Computed values

According to DFT-HSE06, NaHgSe in C2/m (-1% uniaxial strain along [001]) has a conduction-band effective mass of 0.34 m_e.
According to DFT-HSE06, BaYCuTe₃ in Cmcm has a computed band gap of 1.25 eV.